First-principles data

sapphire (Al2O3), Ge_Al-v_Al complex, in its lowest form at each charge
functional: hybrid DFT (HSE06)
remark: the supercell may bias an open shell's anisotropy; not checked against measurements
slope of the formation energy with tensile biaxial strain in the (001) plane (charge -1, Fermi level at the valence band top): -126 meV/%
slope of the formation energy with tensile strain under uniaxial stress along [100] (charge -1, Fermi level at the valence band top, minimum over orientations): -56 meV/%
slope of the formation energy with tensile strain under uniaxial stress along [100] (charge -1, Fermi level at the valence band top, maximum over orientations): -32 meV/%